Formula & Symmetry & Method & Y RMS displacement per axis at 0 K [angstrom] & Ti RMS displacement per axis at 0 K [angstrom] & V RMS displacement per axis at 0 K [angstrom] & O RMS displacement per axis at 0 K [angstrom] \\
\hline
Y$_{2}$TiVO$_{6}$ & P2$_{1}$/c, monoclinic & r2SCAN+U & 0.037 & 0.038 & 0.037 & 0.055 \\